Calculated properties

Formula & Space group & Theory & Elastic Debye temperature [K] \\
\hline
SrPb$_{3}$Te$_{4}$ & Cmmm & DFT (PBEsol) & 180.8 \\
Al$_{6}$PAs$_{5}$ & C222 & PET-MAD-S 1.6 (machine-learned potential) & 402.2 \\
ordered Ga$_{0.4}$In$_{0.6}$As$_{0.6}$Sb$_{0.4}$ & Imm2 & PET-MAD-S 1.6 (machine-learned potential) & 239.9 \\
MgPbS$_{2}$ & P6$_{3}$mc & DFT-LDA & 187.6 \\
NaSrTeI & R3m & DFT (PBEsol) & 152.9 \\
ordered Mg$_{0.25}$Cd$_{0.5}$Zn$_{0.25}$S & R3m & HSE03 & 273.7 \\
Al3P2As & Pmm2 & PET-OMAD-S (machine-learned potential) & 449.5 \\
Mo2RuNi & I4/mmm & DFT (PBEsol) & 490.2 \\
Cu$_{2}$ZnI$_{4}$ & I-42m & GFN1-xTB (tight binding) & 157.5 \\
SrTiP2O8 & P-3 & DFT (PBEsol) & 425.1 \\
TlInCl$_{3}$ & R3 & DFT (PBEsol) & 105.6 \\
HfMoPt$_{4}$ & Pmmm & DFT (PBEsol) & 328.3 \\
ordered ZnSe$_{0.75}$Te$_{0.25}$ & P3m1 & DFT (PBEsol) & 255.2 \\
ordered Cs$_{0.5}$K$_{0.5}$CaSb & P4mm & DFT (PBEsol) & 153.3 \\
CsAgLi$_{2}$Sn$_{2}$S$_{4}$ & Cm & DFT (PBEsol) & 114.5 \\
RuCuAl & Cmcm & HSE06 hybrid DFT & 389.8 \\